DFT results

| Crystal | Symmetry | Method | Result |
|---|---|---|---|
| LaYCu2 | Amm2 | DFT (r2SCAN) | lanthanum 5d density of states at the Fermi energy per eV per lanthanum atom 1.18; lanthanum 4f density of states at the Fermi energy per eV per lanthanum atom 0.12; yttrium 4d density of states at the Fermi energy per eV per yttrium atom 1.04; copper 3d density of states at the Fermi energy per eV per copper atom 0.077 |
| Sc3GaN | Cmcm | DFT (r2SCAN) | scandium 3d density of states at the Fermi energy per eV per scandium atom 0.61; gallium 4s density of states at the Fermi energy per eV per gallium atom 0.009; gallium 4p density of states at the Fermi energy per eV per gallium atom 0.12; nitrogen 2p density of states at the Fermi energy per eV per nitrogen atom 0.022 |
| La3RhGa | C2/m | DFT (r2SCAN) | lanthanum 5d density of states at the Fermi energy per eV per lanthanum atom 0.78; lanthanum 4f density of states at the Fermi energy per eV per lanthanum atom 0.084; rhodium 4d density of states at the Fermi energy per eV per rhodium atom 0.22; gallium 4s density of states at the Fermi energy per eV per gallium atom 0.025; gallium 4p density of states at the Fermi energy per eV per gallium atom 0.57 |
| TaRu5 | P-62m | DFT (r2SCAN) | tantalum 5d density of states at the Fermi energy per eV per tantalum atom 0.68; ruthenium 4d density of states at the Fermi energy per eV per ruthenium atom 1.03 |